compound & system & method & remark & result \\
\hline
alpha-cristobalite SiO2 (101) surface carrying 4.9 × 10¹⁴ NH2/cm² & band of the Si-N stretch of NH2 bonded to Hf and Si (one mode per cell) at the reacting site after the step N-H* + Hf(NEtMe)4 → N-Hf(NEtMe)3* + HNEtMe, 1.6 nm² cell & PBEsol & one of several forms of this termination; the product may have lower forms & mean length of the stretching bonds 1.760 Å \\
β-Si3N4(0001) with 6.0 NH2 and 6.0 NH per nm² & band of the Si-N stretch of NH2 bonded to Si (mixed with the motion of the slab's own bonds; 3 modes per cell) at the reacting site after the step N-H* + Hf(MeCp)2Me(OMe) → N-Hf(MeCp)2(OMe)* + CH4, 1.5 nm² cell & rev-vdW-DF2 & the product may have lower forms & mean length of the stretching bonds 1.735 Å \\
Si(110) covered with hydrogen except at the reacting site & band of the Ge-Cl stretch of Cl bonded to Ge (one mode per cell) at the reacting site after the step SiHCl3(g) → SiHCl2* + Cl* (at two bonded surface atoms (bare Ge and bare Ge)), 1.3 nm² cell & r2SCAN+rVV10 & the product may have lower forms & mean length of the stretching bonds 2.203 Å; Cartesian force constant between the bond's two atoms (along the bond) 10.6 eV/Å² \\
hydroxylated tetragonal SrTiO3(001), SrO-ended, with 3.3 OH that bridge two Sr and 3.3 lattice OH per nm² & band of the Ti-O stretch of OH bonded to two Sr and Ti (mixed with the symmetric Sr-O stretch of OH bonded to two Sr and Ti; skeletal bend at OH bonded to two Sr and Ti; 3 modes per cell), 1.2 nm² cell & r2SCAN+rVV10 & the real surface's full reconstruction is left out & mean length of the stretching bonds 2.088 Å; Cartesian force constant between the bond's two atoms (along the bond) 1.5 eV/Å² \\
Mo(110) (clean) & band of the C-H stretch of CH bonded to two C and two Mo (4 modes per cell) at the reacting site before the step C5H5* → C5H4* + H* (earlier: Cp is adsorbed alone), 1.1 nm² cell & PBEsol & - & mean length of the stretching bonds 1.098 Å \\
Ge(110) covered with hydrogen except at the reacting site & band of the antisymmetric Ge-B stretch of BH2 bonded to two Ge (mixed with the motion of the slab's own bonds; one mode per cell) at the reacting site after the step B2H6(g) → BH3* + BH3(g) (at two bonded surface atoms (bare Ge and bare Ge)), 1.4 nm² cell & r2SCAN+rVV10 & the product may have lower forms & mean length of the stretching bonds 2.276 Å; Cartesian force constant between the bond's two atoms (along the bond) 4.1 eV/Å²; share of the named motion in the band 77 % \\
Rh(111) (clean) & band of the symmetric C-H stretch of CH3 bonded to three Rh (one mode per cell) at the reacting site after the step InMe3 → InMe2* + Me*, 1.0 nm² cell & PBEsol & the product may have lower forms & mean length of the stretching bonds 1.137 Å \\
Ru(0001) (clean) & band of the symmetric Ru-C stretch of CH3 bonded to three Ru (one mode per cell) at the reacting site before the step Me* + H* → CH4 (earlier: CH4 dissociates at a bond to H), 1.0 nm² cell & rev-vdW-DF2 & - & mean length of the stretching bonds 2.286 Å \\
Au(111) (clean) & band of the symmetric Si-C stretch of CH3 bonded to Si (one mode per cell) at the reacting site after the step SiMe3(NMe2) → SiMe3* + NMe2*, 1.2 nm² cell & rev-vdW-DF2 & the real surface's full reconstruction is left out; the product may have lower forms & mean length of the stretching bonds 1.884 Å \\
m-ZrO2(-111) surface without adsorbates & band of the Hf-Cl stretch of Cl bonded to Hf (one mode per cell) at the reacting site before the step HfCl3* → HfCl2* + Cl* (earlier: HfCl4 dissociates at its bond to Cl), 1.3 nm² cell & rev-vdW-DF2 & - & mean length of the stretching bonds 2.326 Å \\
OH-terminated amorphous InGaZnO4 (6.9 OH nm⁻²) & band of the Si-H stretch of SiH2 bonded to N and O (the higher in wavenumber of 2 such; one mode per cell) at the reacting site before the step O-H* + O-SiH2(NHtBu)* → (O)2SiH2* + tBuNH2 (earlier: SiH2(NHtBu)2 binds at O-H and loses NHtBu as tBuNH2), 1.2 nm² cell & r2SCAN+rVV10 & one small patch, and a learned potential made the glass & mean length of the stretching bonds 1.477 Å; Cartesian force constant between the bond's two atoms (along the bond) 16.8 eV/Å² \\
W(110) (clean) & band of the symmetric Mo-C stretch of C bonded to Mo and O (one mode per cell) at the reacting site after the step Mo(CO)6 → Mo(CO)5* + CO*, 1.1 nm² cell & rev-vdW-DF2 & the product may have lower forms & mean length of the stretching bonds 2.039 Å \\
bare Al(111) & band of the Mo-F stretch of F bonded to Al and Mo (mixed with the Al-F stretch of F bonded to Al and Mo; the highest in wavenumber of 3 such; one mode per cell) at the reacting site after the step MoF6 → MoF5* + F*, 1.1 nm² cell & PBEsol & the product may have lower forms & mean length of the stretching bonds 2.072 Å \\